When AuCuSnBi (No. 156) is calculated with PET-MAD-S 1.6 (machine-learned potential) (remark: without LO-TO splitting), the maximum zone-center phonon frequency (no LO-TO splitting) is 184 cm⁻¹. When TiGe2S2O4 (No. 1) is calculated with SevenNet-l3i5 (machine-learned potential), the polycrystalline shear modulus in the Voigt-Reuss-Hill approximation is 16.70 GPa, the Hill-averaged Young's modulus is 41.00 GPa, the Poisson's ratio (Hill) is 0.228, the polycrystalline longitudinal elastic wave velocity vl is 3.864 km/s, the S-wave velocity of the polycrystalline material is 2.294 km/s and the θD from elastic constants is 285.0 K. We ran GGA-PBE on Ba2TiNbO6 (No. 123) and found that its lattice constant a is 4.085 Å, its unit-cell edge length c is 8.166 Å, its mass density is 6.231 g/cm³, its mean nearest-neighbour distance is 2.198 Å, its minimum first-shell coordination distance d_min of Ti is 2.043 Å and its first-shell Ti bond distance (max.) is 2.049 Å. We ran GGA-PBE on BaSnO2S (No. 123) (at p = 10 GPa) and found that its lattice constant a is 4.172 Å, its unit-cell edge length c is 4.854 Å, its mass density is 6.292 g/cm³, its mean nearest-neighbour distance is 2.327 Å, its minimum first-shell coordination distance d_min of O is 2.086 Å and its first-shell O bond distance (max.) is 2.086 Å. When Fe3Co3Ni2 (Pmmm) is calculated with PET-OMat-S (machine-learned potential), the E_form is -0.02 eV per atom. When potassium calcium triiodide (No. 127) is calculated with r²SCAN (remark: doubtful), the reciprocal of the direction-averaged inverse hole effective mass is 0.860 mₑ. We ran GGA-PBEsol on CaAl2Si2-type BaCd2As2 (No. 164) and found that its lowest zone-center optical phonon frequency (negative if imaginary) is 55.27 cm⁻¹. When cubic BaSnO3 (Pm-3m) is calculated with CHGNet 0.3.0 (machine-learned potential), the lowest zone-center optical phonon frequency (negative if imaginary) is 71.90 cm⁻¹.